Computed values

Within optB88-vdW, In₅Ga₃As₈ (Pm, no. 6) (remark: doubtful: it includes the strain energy of another functional's geometry) is found to have a total energy minus that of the Pmm2 configuration in which 38% of pairs are unlike of 3.112 meV atom⁻¹.